Calculated properties

At the r2SCAN level, trigonal ScYGeI (space group P3m1) shows a mass per unit volume of 4.97 g/cm³, a cohesive energy of 4.26 eV per atom and a density of states at the Fermi energy of 0.615 per eV per atom. According to r2SCAN, rhombohedral rubidium lanthanum oxide (RbLaO2) (space group R-3m) has a mass per unit volume of 5.38 g/cm³ and an energy relative to competing phases of -102 meV atom⁻¹. At the PBE level, tetragonal potassium nickel phosphide (KNi2P2) (space group I4/mmm) shows a mass per unit volume of 3.82 g/cm³, a cohesive energy of 3.98 eV per atom and a density of states at the Fermi energy of 0.51 per eV per atom. According to PBE, tetragonal SrAuSn3 intermetallic (space group I4mm) has a mass per unit volume of 7.42 g/cm³, an energy relative to competing phases of 24 meV atom⁻¹, a cohesive energy of 3.26 eV per atom and a density of states at the Fermi energy of 0.33 per eV per atom. According to optB86b-vdW, rhombohedral yttrium gallium iodide (Y2GaI2) (space group R-3m) has a mass per unit volume of 5.28 g/cm³, an energy relative to competing phases of 20 meV atom⁻¹ and a density of states at the Fermi energy of 0.37 per eV per atom. According to r2SCAN+rVV10, trigonal lead cadmium bromide (PbCdBr3) (space group P-3m1) has a mass per unit volume of 5.52 g/cm³ and a cohesive energy of 2.63 eV per atom. According to r2SCAN+rVV10, Cs3I2Cl (space group P-3m1) has a mass per unit volume of 4.42 g/cm³, an energy relative to competing phases of 38 meV atom⁻¹ and a cohesive energy of 3.04 eV per atom. At the r2SCAN+rVV10 level, tetragonal rubidium lithium oxide (RbLiO) (space group P4/nmm) shows a mass per unit volume of 4.03 g/cm³, an energy relative to competing phases of 20 meV atom⁻¹ and a cohesive energy of 3.32 eV per atom. According to r2SCAN, orthorhombic neodymium nickel lead antimonide (Nd4Ni2PbSb3) (space group Pmm2) has a mass per unit volume of 7.77 g/cm³, an energy relative to competing phases of 44 meV atom⁻¹ and a density of states at the Fermi energy of 0.40 per eV per atom. At the r2SCAN+rVV10 level, trigonal hafnium tin sulfide (HfSn2S6) (space group P-31m) shows a mass per unit volume of 4.84 g/cm³, an energy relative to competing phases of 68 meV atom⁻¹ and a cohesive energy of 4.45 eV per atom. At the r2SCAN level, Sr2Pt2Cd (space group Immm) shows a mass per unit volume of 9.03 g/cm³, an energy relative to competing phases of 1 meV atom⁻¹, a cohesive energy of 4.01 eV per atom and a density of states at the Fermi energy of 0.45 per eV per atom. According to r2SCAN, cubic PrPt3 intermetallic (space group Pm-3m) has a mass per unit volume of 16.35 g/cm³, an energy relative to competing phases of 107 meV atom⁻¹ and a density of states at the Fermi energy of 0.65 per eV per atom. According to r2SCAN+rVV10, orthorhombic TaLaON2 (space group Fmmm) has a mass per unit volume of 9.27 g/cm³, an energy relative to competing phases of 47 meV atom⁻¹ and a cohesive energy of 7.27 eV per atom. According to r2SCAN, rock-salt TmN has a mass per unit volume of 11.07 g/cm³ and an energy relative to competing phases of -361 meV atom⁻¹. In the lab, it shows a density of 10.923 g/cm³ (X-ray). At the r2SCAN level, tetragonal NbGeAs (space group P4/nmm) shows a mass per unit volume of 7.82 g/cm³, an energy relative to competing phases of 22 meV atom⁻¹, a cohesive energy of 4.90 eV per atom and a density of states at the Fermi energy of 0.31 per eV per atom. At the r2SCAN level, Zn3S2F2 (space group I-4m2) shows a mass per unit volume of 4.20 g/cm³, an energy relative to competing phases of 32 meV atom⁻¹ and a cohesive energy of 3.37 eV per atom. According to r2SCAN+rVV10, KCl3 (space group Pnnm) has a mass per unit volume of 2.15 g/cm³ and a cohesive energy of 2.48 eV per atom. At the r2SCAN level, cubic actinium antimonide (Ac4Sb3) (space group I-43d) shows a mass per unit volume of 8.24 g/cm³, an energy relative to competing phases of 72 meV atom⁻¹, a cohesive energy of 4.33 eV per atom and a density of states at the Fermi energy of 1.12 per eV per atom. At the r2SCAN level, KBiF4 (space group I41/amd) shows a mass per unit volume of 5.51 g/cm³ and an energy relative to competing phases of 29 meV atom⁻¹. According to r2SCAN+rVV10, orthorhombic lead thorium telluride (PbThTe3) (space group Pnma) has a mass per unit volume of 8.13 g/cm³, an energy relative to competing phases of 34 meV atom⁻¹ and a cohesive energy of 4.41 eV per atom. According to r2SCAN+rVV10, CaBiO2Cl (space group P21/m) has a mass per unit volume of 5.42 g/cm³, an energy relative to competing phases of -57 meV atom⁻¹ and a cohesive energy of 4.64 eV per atom. According to r2SCAN+rVV10, cubic palladium lead hydride (Pd3PbH) (space group Pm-3m) has a mass per unit volume of 12.70 g/cm³, an energy relative to competing phases of 13 meV atom⁻¹, a cohesive energy of 4.01 eV per atom and a density of states at the Fermi energy of 0.60 per eV per atom. At the r2SCAN level, triclinic calcium cerium bismuth oxide (CaCeBi2O6) (space group P-1) shows a mass per unit volume of 7.61 g/cm³ and a cohesive energy of 5.12 eV per atom. According to r2SCAN, Rb3NaMg4H12 (space group Im-3m) has a mass per unit volume of 2.46 g/cm³, an energy relative to competing phases of 21 meV atom⁻¹ and a cohesive energy of 2.22 eV per atom. At the optB86b-vdW level, monoclinic WTeSe (space group C2/m) shows a mass per unit volume of 9.25 g/cm³, an energy relative to competing phases of 78 meV atom⁻¹ and a density of states at the Fermi energy of 0.08 per eV per atom. According to rev-vdW-DF2, TlAc2I2 (space group P-3m1) has a mass per unit volume of 7.12 g/cm³, an energy relative to competing phases of 51 meV atom⁻¹ and a density of states at the Fermi energy of 0.48 per eV per atom. According to r2SCAN, cubic ruthenium iron silicide (Ru2FeSi) (space group Fm-3m) has a mass per unit volume of 9.38 g/cm³, a cohesive energy of 5.94 eV per atom and a density of states at the Fermi energy of 0.51 per eV per atom. At the r2SCAN+D4 level, orthorhombic TiNF (space group Pmmn) shows a mass per unit volume of 3.90 g/cm³. At the PBEsol level, cubic barium gold silicide (BaAuSi) (space group P213) shows a mass per unit volume of 7.82 g/cm³ and a density of states at the Fermi energy of 0.38 per eV per atom. At the PBE level, TiPt (space group Cmcm) shows a mass per unit volume of 12.54 g/cm³, a cohesive energy of 6.32 eV per atom and a density of states at the Fermi energy of 0.86 per eV per atom. According to r2SCAN, hexagonal actinium gallium germanide (AcGaGe) (space group P63/mmc) has a mass per unit volume of 8.04 g/cm³, a cohesive energy of 4.17 eV per atom and a density of states at the Fermi energy of 0.335 per eV per atom. At the r2SCAN level, tetragonal lanthanum ruthenium phosphide (LaRuP) (space group P4/nmm) shows a mass per unit volume of 6.69 g/cm³, an energy relative to competing phases of 104 meV atom⁻¹, a cohesive energy of 5.65 eV per atom and a density of states at the Fermi energy of 0.17 per eV per atom.